formula & space group & functional & B_0 [GPa] \\
\hline
BiSrSbO6 & P312 & MACE-MPA-0 (machine-learned potential) & 77 \\
Zn4Te3Se & Amm2 & PET-OMAD-S (machine-learned potential) & 51 \\